First-principles data

| Crystal | Symmetry | Theory | Remark | E_form [eV/atom] |
|---|---|---|---|---|
| triclinic Pd2Cu13 | P-1 | optB88-vdW | doubtful: it includes the strain energy of another functional's geometry | 0.0 |
| orthorhombic Hf3Bi2Sb | Cmcm | vdW-DF3-opt1 | doubtful: it includes the strain energy of another functional's geometry | -0.4 |
| Li2TlAsS4 | I-42m | DFT (LDA) | - | -0.7 |
| monoclinic C10H8N2S2 | P21/c | MS0 | doubtful: it includes the strain energy of another functional's geometry | -0.1 |